First-principles data

We ran ωB97M-V//ωB97X-D3(BJ) on the gas-phase reaction Al(CH3CH(CH3)O)(CH3)2 + SiH3NHSiH3 → Al(CH3CH(CH3)O)(N(SiH3)2)(CH3) + CH4 (second reactant: a molecular model of an imide bridge; surface modeled: silicon nitride) and found that its Eckart tunneling factor at the highest transition state (100 °C) is 3.7, its Eckart tunneling factor at the highest transition state (200 °C) is 2.3, its Eckart tunneling factor at the highest transition state (300 °C) is 1.7 and its Eckart tunneling factor at the highest transition state (400 °C) is 1.5. When gas-phase ligand exchange between RhCl3 and BH3 to form RhHCl2 and BH2Cl is calculated with ωB97M-V//ωB97X-D3(BJ), the Eckart tunneling factor at the highest transition state (100 °C, singlet path) is 1, the Eckart tunneling factor at the highest transition state (200 °C, singlet path) is 1, the Eckart tunneling factor at the highest transition state (300 °C, singlet path) is 1 and the Eckart tunneling factor at the highest transition state (400 °C, singlet path) is 1. We ran ωB97M-V//ωB97X-D3(BJ) on the gas-phase oxidative addition Ir(MeCp) + CH4 → IrH(MeCp)(CH3) and found that its Eckart tunneling factor at the highest transition state (100 °C, singlet path) is 1, its Eckart tunneling factor at the highest transition state (200 °C, singlet path) is 1, its Eckart tunneling factor at the highest transition state (300 °C, singlet path) is 1 and its Eckart tunneling factor at the highest transition state (400 °C, singlet path) is 1. When the gas-phase reaction Hf(CH3O)3Cp + cyclo[OSiH2OSiH2OSiH2] → Hf(OSiH2OSiH2OSiH2OCH3)(CH3O)2Cp (second reactant: a molecular model of a siloxane ring of three Si; surface modeled: silica) is calculated with ωB97M-V//ωB97X-D3(BJ), the Eckart tunneling factor at the highest transition state (100 °C) is 1, the Eckart tunneling factor at the highest transition state (200 °C) is 1, the Eckart tunneling factor at the highest transition state (300 °C) is 1 and the Eckart tunneling factor at the highest transition state (400 °C) is 1. When the gas-phase reaction WCl5 + Si(NH2)4 → W(NHSi(NH2)3)Cl4 + HCl (second reactant: a molecular model of an amino group; surface modeled: silicon nitride) is calculated with ωB97M-V//ωB97X-D3(BJ) (ωB97X-V for some structures) (remark: another of the model's groups binds in the highest saddle, which may lie too low), the Eckart tunneling factor at the highest transition state (100 °C) is 1, the Eckart tunneling factor at the highest transition state (200 °C) is 1, the Eckart tunneling factor at the highest transition state (300 °C) is 1 and the Eckart tunneling factor at the highest transition state (400 °C) is 1. We ran ωB97M-V//ωB97X-D3(BJ) on gas-phase ligand exchange between TaI5 and Si2H6 to form TaHI4 and SiH3SiH2I and found that its Eckart tunneling factor at the highest transition state (100 °C) is 1, its Eckart tunneling factor at the highest transition state (200 °C) is 1, its Eckart tunneling factor at the highest transition state (300 °C) is 1 and its Eckart tunneling factor at the highest transition state (400 °C) is 1. When the gas-phase protolysis Ni(CH2CHCH2)Cp + N2H4 → Ni(CH2CHCH2)(NH2NH) + CpH is calculated with ωB97M-V//ωB97X-D3(BJ), the Eckart tunneling factor at the highest transition state (100 °C) is 1.2, the Eckart tunneling factor at the highest transition state (200 °C) is 1.1, the Eckart tunneling factor at the highest transition state (300 °C) is 1.1 and the Eckart tunneling factor at the highest transition state (400 °C) is 1.1. We ran ωB97M-V//ωB97X-D3(BJ) on the gas-phase reaction Hf(CH3)2Cp2 + cyclo[NHSiH2NHSiH2] → Hf(cyclo[NSiH2NHSiH2])(CH3)Cp2 + CH4 (second reactant: a molecular model of a silazane ring of two Si; surface modeled: silicon nitride) and found that its Eckart tunneling factor at the highest transition state (100 °C) is 2.7, its Eckart tunneling factor at the highest transition state (200 °C) is 1.8, its Eckart tunneling factor at the highest transition state (300 °C) is 1.5 and its Eckart tunneling factor at the highest transition state (400 °C) is 1.3. When the gas-phase ligand exchange Cu(iPr-amd) + AlCl3 → CuCl + Al(iPr-amd)Cl2 (iPr-amd: N,N'-diisopropylacetamidinate) is calculated with ωB97M-V//ωB97X-D3(BJ), the Eckart tunneling factor at the highest transition state (100 °C) is 1, the Eckart tunneling factor at the highest transition state (200 °C) is 1, the Eckart tunneling factor at the highest transition state (300 °C) is 1 and the Eckart tunneling factor at the highest transition state (400 °C) is 1. When the formation of Cu(C2H5)ClI from CuCl and CH3CH2I by gas-phase oxidative addition is calculated with ωB97M-V//ωB97X-D3(BJ), the Eckart tunneling factor at the highest transition state (100 °C, triplet path) is 1.1, the Eckart tunneling factor at the highest transition state (200 °C, triplet path) is 1, the Eckart tunneling factor at the highest transition state (300 °C, triplet path) is 1 and the Eckart tunneling factor at the highest transition state (400 °C, triplet path) is 1. We ran ωB97M-V//ωB97X-D3(BJ) on the formation of CoH(SiHCl2)(CO)2(NO) from Co(CO)2(NO) and SiH2Cl2 by gas-phase oxidative addition (remark: spin-contaminated) and found that its Eckart tunneling factor at the highest transition state (100 °C) is 1, its Eckart tunneling factor at the highest transition state (200 °C) is 1, its Eckart tunneling factor at the highest transition state (300 °C) is 1 and its Eckart tunneling factor at the highest transition state (400 °C) is 1. When the gas-phase reaction Hf(CH3)2Cp2 + cyclo[NHSiH2NHSiH2] → Hf(NHSiH2NHSiH2(cyclo[CHCHCHCHCH]))(CH3)2Cp (second reactant: a molecular model of a silazane ring of two Si; surface modeled: silicon nitride) is calculated with ωB97M-V//ωB97X-D3(BJ) (remark: another of the model's groups binds in the highest saddle, which may lie too low), the Eckart tunneling factor at the highest transition state (100 °C) is 1, the Eckart tunneling factor at the highest transition state (200 °C) is 1, the Eckart tunneling factor at the highest transition state (300 °C) is 1 and the Eckart tunneling factor at the highest transition state (400 °C) is 1. When the gas-phase silylation Ru(Me-amd)2(CO)2 + SiH4 → Ru(Me-amd)(SiH3)(CO)2 + HMe-amd (HMe-amd: N,N'-dimethylacetamidine, Me-amd: N,N'-dimethylacetamidinate) is calculated with ωB97M-V//ωB97X-D3(BJ), the Eckart tunneling factor at the highest transition state (100 °C) is 1, the Eckart tunneling factor at the highest transition state (200 °C) is 1, the Eckart tunneling factor at the highest transition state (300 °C) is 1 and the Eckart tunneling factor at the highest transition state (400 °C) is 1. We ran ωB97M-V//ωB97X-D3(BJ) on the gas-phase reaction Si(OCH3)3(CH2CH2CH3) + cyclo[OSiH2OSiH2] → Si(OCH3)2(CH2CH2CH3)(OSiH2OSiH2OCH3) (second reactant: a molecular model of a siloxane ring of two Si; surface modeled: silica) and found that its Eckart tunneling factor at the highest transition state (100 °C) is 1, its Eckart tunneling factor at the highest transition state (200 °C) is 1, its Eckart tunneling factor at the highest transition state (300 °C) is 1 and its Eckart tunneling factor at the highest transition state (400 °C) is 1. We ran ωB97M-V//ωB97X-D3(BJ) on the formation of Rh(CH2CHCH2)(C2H5)I(CO) from Rh(CH2CHCH2)(CO) and CH3CH2I by gas-phase oxidative addition and found that its Eckart tunneling factor at the highest transition state (100 °C) is 1, its Eckart tunneling factor at the highest transition state (200 °C) is 1, its Eckart tunneling factor at the highest transition state (300 °C) is 1 and its Eckart tunneling factor at the highest transition state (400 °C) is 1. We ran ωB97M-V//ωB97X-D3(BJ) on the bimolecular gas-phase addition step CH4 + OsO4 → OsO2(CH3O)(OH) and found that its Eckart tunneling factor at the highest transition state (100 °C) is 4.5, its Eckart tunneling factor at the highest transition state (200 °C) is 2.3, its Eckart tunneling factor at the highest transition state (300 °C) is 1.7 and its Eckart tunneling factor at the highest transition state (400 °C) is 1.5. We ran ωB97M-V//ωB97X-D3(BJ) on the gas-phase reaction Al(CH3CH(CH3)O)(CH3)2 + cyclo[NHSiH2NHSiH2] → Al(cyclo[NSiH2NHSiH2])(CH3)2 + CH3CH(CH3)OH (second reactant: a molecular model of a silazane ring of two Si; surface modeled: silicon nitride) and found that its Eckart tunneling factor at the highest transition state (100 °C) is 1, its Eckart tunneling factor at the highest transition state (200 °C) is 1, its Eckart tunneling factor at the highest transition state (300 °C) is 1 and its Eckart tunneling factor at the highest transition state (400 °C) is 1. We ran ωB97M-V//ωB97X-D3(BJ) on the formation of IrH(CH2CHCH2)(OH)(CO)3 from Ir(CH2CHCH2)(CO)3 and H2O by gas-phase oxidative addition and found that its Eckart tunneling factor at the highest transition state (100 °C) is 5.2, its Eckart tunneling factor at the highest transition state (200 °C) is 2.5, its Eckart tunneling factor at the highest transition state (300 °C) is 1.8 and its Eckart tunneling factor at the highest transition state (400 °C) is 1.5. When the gas-phase reaction Mo(MeCp)(CO)2(NO) + SiH(NH2)3 → MoH(CO)2(NO) + Si(NH2)3(cyclo[C(CH3)CHCHCHCH]) (second reactant: a molecular model of a hydride on nitride; surface modeled: silicon nitride) is calculated with ωB97M-V//ωB97X-D3(BJ) (remark: another of the model's groups binds in the highest saddle, which may lie too low), the Eckart tunneling factor at the highest transition state (100 °C) is 1, the Eckart tunneling factor at the highest transition state (200 °C) is 1, the Eckart tunneling factor at the highest transition state (300 °C) is 1 and the Eckart tunneling factor at the highest transition state (400 °C) is 1. When the gas-phase abstraction Ir(MeCp)(chd) + H → Ir(cyclo[C(CH2)CHCHCHCH])(chd) + H2 (chd: 1,3-cyclohexadiene) is calculated with ωB97M-V//ωB97X-D3(BJ), the Eckart tunneling factor at the highest transition state (100 °C) is 4.5, the Eckart tunneling factor at the highest transition state (200 °C) is 2.5, the Eckart tunneling factor at the highest transition state (300 °C) is 1.8 and the Eckart tunneling factor at the highest transition state (400 °C) is 1.6. We ran ωB97M-V//ωB97X-D3(BJ) on gas-phase ligand exchange between Ir(CH2CHCH2)(CO)3 and Si2H6 to form IrH(CO)3 and CH2CHCH2SiH2SiH3 and found that its Eckart tunneling factor at the highest transition state (100 °C) is 1.1, its Eckart tunneling factor at the highest transition state (200 °C) is 1, its Eckart tunneling factor at the highest transition state (300 °C) is 1 and its Eckart tunneling factor at the highest transition state (400 °C) is 1. We ran ωB97M-V//ωB97X-D3(BJ) on SiH(CH3)3 + SiH2 → CH3SiH2SiH(CH3)CH3 (insertion, gas phase) and found that its Eckart tunneling factor at the highest transition state (100 °C) is 1.1, its Eckart tunneling factor at the highest transition state (200 °C) is 1.1, its Eckart tunneling factor at the highest transition state (300 °C) is 1 and its Eckart tunneling factor at the highest transition state (400 °C) is 1. We ran ωB97M-V//ωB97X-D3(BJ) on the gas-phase reaction Si(CH3)3(OCH3) + SiF(OSiH3)3 → SiF(CH3)3 + Si(OCH3)(OSiH3)3 (second reactant: a molecular model of a fluoride; surface modeled: silica) and found that its Eckart tunneling factor at the highest transition state (100 °C) is 1, its Eckart tunneling factor at the highest transition state (200 °C) is 1, its Eckart tunneling factor at the highest transition state (300 °C) is 1 and its Eckart tunneling factor at the highest transition state (400 °C) is 1. We ran ωB97M-V//ωB97X-D3(BJ) on the gas-phase formation of Ni(CH2CHCH2)(CH3O) and CH3CHCH2 from Ni(CH2CHCH2)2 and CH3OH by protonolysis and found that its Eckart tunneling factor at the highest transition state (100 °C) is 1, its Eckart tunneling factor at the highest transition state (200 °C) is 1, its Eckart tunneling factor at the highest transition state (300 °C) is 1 and its Eckart tunneling factor at the highest transition state (400 °C) is 1.